Simulation summary

Li$_4$BaSb$_2$ [R$\bar{3}$m] by r2SCAN+rVV10 -> total magnetic moment per atom 0.00 μ_B/atom